[DFT (r2SCAN)] BaNiGe (Pnma), (010) surface, 4.2 Å film: electron affinity χ = 2.24 eV